First-principles data

compound & symmetry & method & frequency of the highest polar LO mode [cm-1] & lab value \\
\hline
GeSb4Te6S & P-3m1 & r2SCAN and r2SCAN+rVV10 & 227 & - \\
LaSeCl & Pnma, orthorhombic & r2SCAN and r2SCAN+rVV10 & 261 & - \\
In(TeO$_3$)F & P2$_1$/c, monoclinic & r2SCAN and r2SCAN+rVV10 & 734 & - \\
In2SnO5 & Cmcm & r²SCAN & 762 & - \\
Rb$_2$SnAs$_2$ & Ibam, orthorhombic & r2SCAN and r2SCAN+rVV10 & 234 & - \\
RhBr3 & C2/m & r2SCAN and r2SCAN+rVV10 & 259 & - \\
SrLaFeO$_4$ & I4mm, tetragonal & r2SCAN+U and HSE06 & 711 & - \\
Cu$_2$ZnSiTe$_2$Se$_2$ & C2, monoclinic & r²SCAN & 388 & - \\
Ag$_3$In$_2$GaSe$_6$ & C2, monoclinic & r2SCAN and r2SCAN+rVV10 & 252 & - \\
aluminum nitride & R3m, rhombohedral & r²SCAN & 915 & AlN (wurtzite, P63mc): zone-centre LO phonon = 909.8 cm⁻¹ \\
CaPdF$_4$ & I4/mcm, tetragonal & r²SCAN & 567 & - \\
K$_2$MnSe$_2$ & Ibam, orthorhombic & r2SCAN+rVV10 and HSE06 & 244 & - \\
BaPdV$_2$O$_8$ & P$\bar{3}$, trigonal & r²SCAN & 954 & - \\
BaCuSi$_2$P$_3$ & P2$_1$/m, monoclinic & r²SCAN & 503 & - \\
thorium oxyselenide & P4/nmm, tetragonal & r²SCAN & 560 & - \\
Ag$_2$CuMnO$_4$ & P2/m, monoclinic & r2SCAN+U and HSE06 & 712 & - \\
double perovskite strontium yttrium ruthenate & - & r2SCAN and HSE06 & 733 & - \\
CaRu$_2$O$_6$ & P$\bar{3}$1m, trigonal & PBEsol+U & 670 & - \\
Eu$_2$BN$_2$I & P2$_1$/m, monoclinic & r2SCAN and HSE06 & 1757 & - \\
double perovskite Sr$_2$TmSbO$_6$ & - & r²SCAN & 726 & - \\
Ag$_2$ScAlTe$_4$ & I$\bar{4}$, tetragonal & r2SCAN and r2SCAN+rVV10 & 316 & - \\
CoZrSbO$_6$ & P4$_2$nm, tetragonal & r2SCAN+U and HSE06 & 785 & - \\
Suzuki-type Li$_6$VCl$_8$ & - & r2SCAN+U and HSE06 & 372 & - \\
Cu2CdSiSeS3 & Cm & r²SCAN & 519 & - \\
CaYAgTe2Se & Cmcm & r2SCAN and r2SCAN+rVV10 & 208 & - \\
AgMg$_3$(CO$_3$)$_4$ & C2, monoclinic & r2SCAN and HSE06 & 1585 & - \\
β-manganese dioxide & P4$_2$/mnm, tetragonal & r2SCAN+U and HSE06 & 832 & - \\
chalcopyrite ZnSiSb$_2$ & - & r2SCAN and r2SCAN+rVV10 & 348 & - \\
Dy$_3$CuSiSe$_7$ & P6$_3$, hexagonal & r²SCAN & 450 & - \\
Cs$_4$Au$_6$S$_5$ & P31m, trigonal & r2SCAN and r2SCAN+rVV10 & 357 & - \\
potassium tetrafluorozincate & I4/mmm, tetragonal & r²SCAN & 478 & - \\
Sr2GaVO6 & Fm-3m & r²SCAN & 745 & - \\